Simulation summary

Task: estimate the r2SCAN result for monoclinic Y2Rh2Ge (yttrium rhodium germanide) (C2/c, #15).
Answer: ω_p 3.00 eV, RMS Fermi velocity 3.28 ×10⁵ m/s, figure of merit ρ_0λ 19.3 ×10⁻¹⁶ Ω m², min. plasma freq. 2.17 eV, maximum Drude plasma frequency 3.75 eV and figure of merit ρλ along the optimal transport axis 13.4 ×10⁻¹⁶ Ω m²

Task: estimate the r2SCAN result for Hf2AuGa3 (Cm).
Answer: ω_p 3.56 eV, RMS Fermi velocity 4.64 ×10⁵ m/s, figure of merit ρ_0λ 18.7 ×10⁻¹⁶ Ω m², min. plasma freq. 3.19 eV, maximum Drude plasma frequency 4.01 eV and figure of merit ρλ along the optimal transport axis 15.5 ×10⁻¹⁶ Ω m²

Task: estimate the r2SCAN result for triclinic La-Co-Ni-In compound La6CoNiIn2 (P-1, #2).
Answer: ω_p 2.59 eV, RMS Fermi velocity 3.19 ×10⁵ m/s, figure of merit ρ_0λ 25.2 ×10⁻¹⁶ Ω m², min. plasma freq. 2.05 eV, maximum Drude plasma frequency 2.88 eV and figure of merit ρλ along the optimal transport axis 21.3 ×10⁻¹⁶ Ω m²

Q: What does r2SCAN give for tetragonal YNiRuB2 (yttrium nickel ruthenium boride) (I-4m2, #119)?
A: The ω_p is 4.12 eV, the RMS Fermi velocity is 5.36 ×10⁵ m/s, the figure of merit ρ_0λ is 16.9 ×10⁻¹⁶ Ω m², the min. plasma freq. is 3.66 eV, the maximum Drude plasma frequency is 4.91 eV and the figure of merit ρλ along the optimal transport axis is 11.5 ×10⁻¹⁶ Ω m².

Task: estimate the r2SCAN result for tetragonal Y-Sc-Zn compound Y3ScZn2 (P4/mmm, #123).
Answer: ω_p 3.12 eV, RMS Fermi velocity 3.37 ×10⁵ m/s, figure of merit ρ_0λ 19.1 ×10⁻¹⁶ Ω m², min. plasma freq. 2.26 eV, maximum Drude plasma frequency 3.47 eV and figure of merit ρλ along the optimal transport axis 16.1 ×10⁻¹⁶ Ω m²

Q: What does r2SCAN give for Mn3Ni2RhP3 (Amm2)?
A: The ω_p is 1.58 eV, the RMS Fermi velocity is 1.89 ×10⁵ m/s, the figure of merit ρ_0λ is 40.9 ×10⁻¹⁶ Ω m², the min. plasma freq. is 1.43 eV, the maximum Drude plasma frequency is 1.73 eV and the figure of merit ρλ along the optimal transport axis is 35.4 ×10⁻¹⁶ Ω m².

Q: What does r2SCAN give for La2RuSn4 (Amm2)?
A: The ω_p is 2.78 eV, the RMS Fermi velocity is 3.24 ×10⁵ m/s, the figure of merit ρ_0λ is 23.1 ×10⁻¹⁶ Ω m², the min. plasma freq. is 1.88 eV, the maximum Drude plasma frequency is 3.57 eV and the figure of merit ρλ along the optimal transport axis is 13.8 ×10⁻¹⁶ Ω m².

Q: What does r2SCAN give for Sr3Ag4In4 (Immm)?
A: The ω_p is 3.73 eV, the RMS Fermi velocity is 6.04 ×10⁵ m/s, the figure of merit ρ_0λ is 23.3 ×10⁻¹⁶ Ω m², the min. plasma freq. is 3.28 eV, the maximum Drude plasma frequency is 3.98 eV and the figure of merit ρλ along the optimal transport axis is 20.6 ×10⁻¹⁶ Ω m².

Task: estimate the r2SCAN result for monoclinic V-Zn compound V5Zn (C2/m, #12).
Answer: ω_p 3.73 eV, RMS Fermi velocity 2.95 ×10⁵ m/s, figure of merit ρ_0λ 11.1 ×10⁻¹⁶ Ω m², min. plasma freq. 2.78 eV, maximum Drude plasma frequency 4.69 eV and figure of merit ρλ along the optimal transport axis 7.28 ×10⁻¹⁶ Ω m²

Task: estimate the r2SCAN result for rhombohedral Ca-Mn-Ni compound Ca2Mn2Ni15 (R-3m, #166).
Answer: ω_p 3.32 eV, RMS Fermi velocity 2.34 ×10⁵ m/s, figure of merit ρ_0λ 15.3 ×10⁻¹⁶ Ω m², min. plasma freq. 3.28 eV, maximum Drude plasma frequency 3.38 eV and figure of merit ρλ along the optimal transport axis 14.8 ×10⁻¹⁶ Ω m²

Task: estimate the r2SCAN result for rhombohedral KHf4CN4 (R-3m, #166).
Answer: ω_p 3.35 eV, RMS Fermi velocity 7.71 ×10⁵ m/s, figure of merit ρ_0λ 33.9 ×10⁻¹⁶ Ω m², min. plasma freq. 0.23 eV, maximum Drude plasma frequency 4.10 eV and figure of merit ρλ along the optimal transport axis 22.6 ×10⁻¹⁶ Ω m²

Q: What does r2SCAN give for hexagonal Y-Au compound YAu3 (P63/mmc, #194)?
A: The ω_p is 5.46 eV, the RMS Fermi velocity is 8.10 ×10⁵ m/s, the figure of merit ρ_0λ is 14.0 ×10⁻¹⁶ Ω m², the min. plasma freq. is 5.03 eV, the maximum Drude plasma frequency is 5.66 eV and the figure of merit ρλ along the optimal transport axis is 13.1 ×10⁻¹⁶ Ω m².

Task: estimate the r2SCAN+rVV10 result for orthorhombic La4PSe3 (Cmmm, #65).
Answer: ω_p 3.75 eV, RMS Fermi velocity 5.74 ×10⁵ m/s, figure of merit ρ_0λ 21.1 ×10⁻¹⁶ Ω m², min. plasma freq. 3.53 eV, maximum Drude plasma frequency 3.96 eV and figure of merit ρλ along the optimal transport axis 19.7 ×10⁻¹⁶ Ω m²

Task: estimate the r2SCAN result for monoclinic Ni-Pd-Pt compound Ni5Pd2Pt5 (C2/m, #12).
Answer: ω_p 4.95 eV, RMS Fermi velocity 3.41 ×10⁵ m/s, figure of merit ρ_0λ 8.88 ×10⁻¹⁶ Ω m², min. plasma freq. 4.61 eV, maximum Drude plasma frequency 5.18 eV and figure of merit ρλ along the optimal transport axis 8.39 ×10⁻¹⁶ Ω m²

Task: estimate the r2SCAN result for cubic W-Co compound WCo3 (Pm-3m, #221).
Answer: ω_p 3.45 eV, RMS Fermi velocity 3.98 ×10⁵ m/s, figure of merit ρ_0λ 19.5 ×10⁻¹⁶ Ω m² and spin polarization of the current -10 %

Task: estimate the r2SCAN result for trigonal Mg2Rh3Ge (magnesium rhodium germanide) (P-3m1, #164).
Answer: ω_p 4.62 eV, RMS Fermi velocity 7.16 ×10⁵ m/s, figure of merit ρ_0λ 17.5 ×10⁻¹⁶ Ω m², min. plasma freq. 3.88 eV, maximum Drude plasma frequency 4.95 eV and figure of merit ρλ along the optimal transport axis 15.7 ×10⁻¹⁶ Ω m²